Formula  Symmetry  Case  Method  Remark  Result
FeCr2Se4 (110) surface  No. 12  d_slab = 17.0 Å  HSE06  doubtful: the run may have ended in a false, metastable or unconverged electronic or spin state  density of electronic states g(E) within roughly 0.2 eV on either side of the Fermi level 0.113 states/eV per atom; spin polarization near the Fermi level 81.94 %; maximum site-projected spin moment 3.224 Bohr magnetons
CaMgAg5  No. 119  -  PET-OMAD-S (machine-learned potential)  -  atomic volume 19.1 Å^3/atom
La2FePdO6  R-3  (11-20) surface, 8.5 Å film  r²SCAN+rVV10  not the ground state  net magnetization 0.40 μB/atom
VMo4 (010) surface  No. 12  d_slab = 6.6 Å  r²SCAN+SOC  doubtful: it includes the strain energy of another functional's geometry  surface energy per unit area 3.17 J m-2
YSc4Hf  No. 38  -  r2SCAN  doubtful: it includes the strain energy of another functional's geometry  heat of formation 0.05 eV/atom
Nb3Ir4Zn  No. 123  -  PET-OMat-S (machine-learned potential)  -  C44 104.3 GPa; ν_VRH 0.334; longitudinal wave velocity of the polycrystalline aggregate 4.794 km/s; S-wave velocity of the polycrystalline material 2.393 km/s; Debye temperature from elastic wave velocities 319.2 K
Cr2Co  No. 139  Mn substituting for Co (MnCo), substituted fraction x = 1/9  PBEsol  -  lattice parameter a 2.419 Å; c 11.07 Å; avg. dopant–NN distance (12 neighbors) 2.449 Å; relative change in volume per atom 0.389 %
CaCo2P2  No. 154  Ru substituting for Co (RuCo) (site 2 of 2), substituted fraction x = 1/12  HSE06  doubtful: it includes the strain energy of another functional's geometry  substitution energy -0.42 eV